First-principles data

## monoclinic La5Pd5Ag2 in C2/m
r²SCAN results
reflectance (450 nm): 41 %
reflectance (550 nm): 46 %
reflectance (633 nm): 50 %
reflectance (650 nm): 51 %

## tetragonal LaPd2Ge2 in I4/mmm
r²SCAN results
reflectance (450 nm): 35 %
reflectance (550 nm): 43 %
reflectance (633 nm): 44 %
reflectance (650 nm): 48 %

## CrAl3 in I4/mmm
r²SCAN results
reflectance (450 nm): 57 %
reflectance (550 nm): 55 %
reflectance (633 nm): 57 %
reflectance (650 nm): 57 %

## orthorhombic La3CrC3 in Cmcm
r²SCAN results
reflectance (450 nm): 39 %
reflectance (550 nm): 41 %
reflectance (633 nm): 42 %
reflectance (650 nm): 41 %

## orthorhombic LiSr2Si3 in Fddd
r²SCAN results
reflectance (450 nm): 40 %
reflectance (550 nm): 37 %
reflectance (633 nm): 36 %
reflectance (650 nm): 36 %

## CaNi4Sb12 in Im-3
r²SCAN results
reflectance (450 nm): 57 %
reflectance (550 nm): 58 %
reflectance (633 nm): 58 %
reflectance (650 nm): 59 %

## cubic VAu7 in Fm-3m
r²SCAN results
reflectance (450 nm): 55 %
reflectance (550 nm): 66 %
reflectance (633 nm): 78 %
reflectance (650 nm): 79 %

## orthorhombic Y2NiB10 in Pbam
r²SCAN results
reflectance (450 nm): 35 %
reflectance (550 nm): 40 %
reflectance (633 nm): 42 %
reflectance (650 nm): 42 %